Simulation summary

[r²SCAN] Li2YScSe2S2 (P2/m): atomic volume = 21 A^3/atom
[r2SCAN+rVV10] MoSeTe (R3m), +3% biaxial strain in the (0001) plane, other dimensions held: E(ε) − E(0) = 22.75 meV/atom, average in-plane stress (σxx + σyy)/2 (tensile > 0) = 5.124 GPa
[PET-OMat-S (machine-learned potential)] ZnSi (P21/m): ΔEf = 0.2 eV per atom
[HSE06] InAlO3 (R3m), -3.6% biaxial strain in the (11-20) plane, other dimensions held: computed energy gap = 4.4 eV
[HISS] B1 InAs, -1% biaxial strain in the (001) plane: density of states N(E) averaged over approximately EF ± 0.2 eV = 0.449 states/eV per atom, ⟨vF⟩ = 9.000 10⁵ m/s, E(ε) − E(0) = 2.145 meV/atom, average in-plane stress (σxx + σyy)/2 (tensile > 0) = -1.611 GPa
[r²SCAN] LaScIn4 (P6/mmm): calculated density = 6.946 g/cm3, avg. NN distance rNN = 3.041 Å, cell length a = 4.964 Å, lattice parameter c = 7.204 Å, average nearest-neighbor distance at the 3-coordinate In site = 2.866 Å
[optB88-vdW] LaIn2Al (P4/mmm): computed energy gap = 0.0 eV
[GGA-PBEsol] TaNbNi4Al6 (I4/mmm) (remark: without LO-TO splitting): maximum zone-center phonon frequency (no LO-TO splitting) = 362 cm⁻¹
[vdW-DF-cx] CoCu5 (Cmmm): density of states N(E) averaged over approximately EF ± 0.2 eV = 0.851 states/eV per atom, near-EF spin polarization = -64.01 %, maximum local spin moment = 1.255 μB
[GGA-PBEsol] ε-Cu3Sn (Pmmn), -2.4% biaxial strain in the (010) plane: lowest zone-center optical phonon frequency (negative if imaginary) = 97.05 cm⁻¹
[r2SCAN+rVV10] SnMoS4 (Cm) (remark: without LO-TO splitting): maximum zone-center phonon frequency (no LO-TO splitting) = 385 cm⁻¹
[WC] NaTlBa2Br6 (R3): atomic volume = 39 A^3/atom
[r2SCAN+D3(BJ)] ScBiSb2Se2Te4 (Pm), +1.5% biaxial strain in the (010) plane: cell length a = 7.435 Å, lattice parameter b = 4.129 Å, lattice parameter c = 10.62 Å, calculated density = 6.117 g/cm3, avg. NN distance rNN = 2.854 Å, shortest center-to-vertex distance in the Bi coordination polyhedron = 2.973 Å
[HSE06] Al6P2AsSb3 (P3m1), -3% biaxial strain in the (11-20) plane: atomic volume = 24 A^3/atom
[HSE06] La3As2Sb (P-3m1): bulk modulus K = 65 GPa
[HSE06] Cu3Sc3SiSe8 (P-4), -2.4% biaxial strain in the (001) plane: computed minimum vertical band gap = 2.580 eV, E(ε) − E(0) = 2.719 meV/atom, average in-plane stress (σxx + σyy)/2 (tensile > 0) = -0.731 GPa